Simulation summary

In1 Zr3, (0001) slab, approx. thickness 10 Å, Pb instead of the outermost In; HSE06 hybrid DFT; density of states within about 0.2 eV of the Fermi level: 0.998 states/eV per atom